FeCuTlKS3 (space group P2/c) | r²SCAN | ρ: 3.93 g/cm³ | energy above the lowest-energy combination of other phases: 112 meV/atom | atomization energy per atom: 3.55 eV/atom
Tl2Cs3Cl5 (space group P4/mmm) | r2SCAN+rVV10 | ρ: 5.24 g/cm³ | energy above the lowest-energy combination of other phases: 14 meV/atom | atomization energy per atom: 3.24 eV/atom
MoMnCl6 (space group R-3) | r2SCAN+U | ρ: 3.24 g/cm³ | energy above the lowest-energy combination of other phases: 45 meV/atom
Zn3NiGd2 (space group Pmc2_1) | GGA-PBE | ρ: 8.13 g/cm³ | energy above the lowest-energy combination of other phases: 22 meV/atom | atomization energy per atom: 2.97 eV/atom | electronic DOS g(EF): 0.68 per eV per atom
AuTlS2 (space group Cmcm) | r2SCAN+rVV10 | ρ: 6.87 g/cm³ | energy above the lowest-energy combination of other phases: 105 meV/atom | atomization energy per atom: 3.22 eV/atom
iron sesquioxide (space group C2/m) | r²SCAN | ρ: 4.87 g/cm³ | energy above the lowest-energy combination of other phases: 36 meV/atom | atomization energy per atom: 5.22 eV/atom; vs observed: Fe2O3 (hematite, R-3c): density = 5.12 g/cm³; Fe2O3 (hexagonal, R-3c): cohesive energy = 4.9479 eV per atom (0 K)
NaAgS (space group P4/nmm) | r²SCAN | ρ: 4.59 g/cm³ | energy above the lowest-energy combination of other phases: 15 meV/atom | atomization energy per atom: 3.03 eV/atom
CaPb4Te5 (space group I4/mmm) | r2SCAN+rVV10 | ρ: 7.39 g/cm³ | energy above the lowest-energy combination of other phases: 7 meV/atom | atomization energy per atom: 3.48 eV/atom
U3CaK4O12 (space group Im-3m) | GGA-PBE | ρ: 5.61 g/cm³ | energy above the lowest-energy combination of other phases: -21 meV/atom | atomization energy per atom: 5.93 eV/atom
Rb2Mn5S6 (space group F222) | GGA-PBE | ρ: 3.23 g/cm³ | energy above the lowest-energy combination of other phases: -28 meV/atom | atomization energy per atom: 3.90 eV/atom
Th2PtCl2 (space group R-3m) | r2SCAN+rVV10 | ρ: 8.85 g/cm³ | energy above the lowest-energy combination of other phases: 77 meV/atom | atomization energy per atom: 6.02 eV/atom | electronic DOS g(EF): 0.37 per eV per atom
RuMnSr3O7 (space group I4mm) | r²SCAN | ρ: 5.81 g/cm³ | energy above the lowest-energy combination of other phases: 9 meV/atom | atomization energy per atom: 5.36 eV/atom | electronic DOS g(EF): 0.14 per eV per atom
K3CoCl5 (space group P4/mmm) | r2SCAN+rVV10 | ρ: 2.74 g/cm³ | atomization energy per atom: 3.43 eV/atom
Zn2LiBO4 (space group I-42m) | r²SCAN | ρ: 4.64 g/cm³ | energy above the lowest-energy combination of other phases: 32 meV/atom | atomization energy per atom: 4.83 eV/atom
double perovskite lanthanum zinc titanate | r²SCAN | ρ: 6.54 g/cm³ | energy above the lowest-energy combination of other phases: -2 meV/atom | atomization energy per atom: 6.38 eV/atom
potassium hexafluoroplatinate (space group P-3m1) | r2SCAN+rVV10 | ρ: 5.05 g/cm³ | energy above the lowest-energy combination of other phases: -79 meV/atom | atomization energy per atom: 3.89 eV/atom
TaAu2CsTe4 (space group P2) | r²SCAN | ρ: 6.46 g/cm³ | atomization energy per atom: 3.60 eV/atom
W2C (space group P-31m) | r²SCAN | ρ: 16.86 g/cm³ | energy above the lowest-energy combination of other phases: 127 meV/atom | atomization energy per atom: 7.84 eV/atom | electronic DOS g(EF): 0.54 per eV per atom; vs observed: W2C (hexagonal): density = 17.34 g/cm³ (theoretical density), cohesive energy = 8.44 eV per atom (atomization energy from thermochemical data at 298 K)
MgV2H7 (space group I4/mmm) | r²SCAN | ρ: 3.45 g/cm³ | energy above the lowest-energy combination of other phases: 62 meV/atom | atomization energy per atom: 2.93 eV/atom | electronic DOS g(EF): 0.05 per eV per atom
IrLuGe (space group Pnma) | r²SCAN | ρ: 13.70 g/cm³ | energy above the lowest-energy combination of other phases: -45 meV/atom | atomization energy per atom: 6.13 eV/atom | electronic DOS g(EF): 0.28 per eV per atom
Sn3Ca5 (space group I4/mcm) | r²SCAN | ρ: 3.61 g/cm³ | energy above the lowest-energy combination of other phases: 6 meV/atom | atomization energy per atom: 3.28 eV/atom | electronic DOS g(EF): 0.25 per eV per atom
ZnTe (space group P63/mmc) | GGA-PBE | ρ: 5.24 g/cm³ | energy above the lowest-energy combination of other phases: 209 meV/atom | atomization energy per atom: 2.02 eV/atom | electronic DOS g(EF): 0.07 per eV per atom; vs observed: ZnTe (F-43m): density = 5.65 g/cm³; ZnTe (ZnS type, F-43m): cohesive energy = 109 kcal/mol (atomization enthalpy at 298 K, thermochemical cycle)
ZrPtSn (space group P-62c) | r²SCAN | ρ: 11.42 g/cm³ | energy above the lowest-energy combination of other phases: 274 meV/atom | atomization energy per atom: 5.76 eV/atom | electronic DOS g(EF): 0.64 per eV per atom
vanadium oxysulfate (space group Cc) | r2SCAN+U | ρ: 3.20 g/cm³; vs observed: VO(SO4) (α, P4/n): density = 3.36 g/cm³ (powder, X-ray density)